formula & symmetry & system & method & remark & calculated energy band gap [eV] & experiment \\
\hline
CaScAu intermetallic & P-62m & - & DFT-HSE06 & - & 0.0 & - \\
HgTlN3O6 & R3 & - & DFT-HSE06 & - & 2.7 & - \\
calcium chromium phosphide Ca2CrP3 & P-1 & -3% biaxial strain in the (001) plane, other dimensions held & DFT-HSE06 & - & 0.0 & - \\
Hg2SeTe & P3m1 & - & r²SCAN50 & - & 1.5 & - \\
Ag2SnS2Te & Imm2 & - & PBEsol0 & - & 1.5 & - \\
CaInNO & Pca21 & - & DFT-r2SCAN & - & 1.3 & - \\
InGa6P3As4 & R3m & - & WC & - & 0.7 & - \\
monoclinic CBr4 & C2/c & at 6 GPa & HSE06+D3(BJ) & - & 3.6 & - \\
LiSeAsTe & Cm & - & DFT-r2SCAN & doubtful: the gap is so narrow that the bands may be crossed or inverted & 0.0 & - \\
lithium lutetium nickel germanide LiLuNiGe & F-43m & - & DFT-HSE06 & - & 0.7 & - \\
PbZn2Se2Te & P3m1 & - & DFT-HSE06 & - & 1.0 & - \\
Hg2Mg5S4Se3 & R3m & +1.5% biaxial strain in the (11-20) plane & DFT-HSE06 & - & 1.1 & - \\
hafnium platinum vanadium sulfide HfPtVS6 & P312 & on the lattice of HfZrVS6 & sX-LDA & - & 0.0 & - \\
MnCr6Ga6 intermetallic & Immm & - & PBEsol+DMFT & - & 0.0 & - \\
GeH3BCl5PSn & P21/m & at 1 GPa & DD-RSH-CAM & - & 4.6 & - \\
Au3PSSe3 & Cm & - & MN15 & doubtful & 2.8 & - \\
Ba3As2Sb & P-62m & -3.6% biaxial strain in the (10-10) plane & B1WC & - & 0.9 & - \\
Ni3AuCu2Bi2 intermetallic & Amm2 & on the lattice of Ni3AuCu2Sn2 & DFT-r2SCAN & - & 0.0 & - \\
Rb2TaNbO6 & Imm2 & - & DFT-r2SCAN & - & 2.7 & - \\
V3Al2C2N3 & R3m & - & AM05 & - & 0.0 & - \\
vanadium hafnium tantalum silicide VHf2TaSi4 & Pmmm & - & DFT (LDA) & - & 0.0 & - \\
C10H11NTe & P-1 & at 1 GPa & DD-RSH-CAM & - & 4.8 & - \\
scandium titanium lead nitride ScTiPbN & P63mc & - & DFT-HSE06 & - & 0.0 & - \\
K2RuO2F4 & C2/m & - & DFT-PBEsol & - & 1.0 & - \\
molybdenum tungsten carbide MoWC2 & P-6m2 & - & HSEsol & - & 0.0 & band gap = 0 eV (hexagonal, a metal, no gap) \\
Ta2TiSi2C5 & P3m1 & P3m1 order with 10% unlike pairs & DFT-r2SCAN & - & 0.0 & - \\
LaYO3 & Imma & +2% biaxial strain in the (100) plane & DFT-PBEsol & - & 3.5 & - \\
cesium uranium iodide Cs2UI6 & P-3m1 & - & DFT-PBEsol & doubtful: the gap is so narrow that the bands may be crossed or inverted & 0.1 & - \\
FeSi5 & I4/mcm & -1% biaxial strain in the (001) plane & DFT-r2SCAN & - & 0.0 & - \\
YPd5Al2 intermetallic & I4/mmm & at 15 GPa & LAK & - & 0.0 & - \\
PbHgS2 & P3m1 & - & DFT (LDA) & - & 0.6 & - \\
MnCr2PbSe6 & R3 & - & BLYP & - & 0.0 & - \\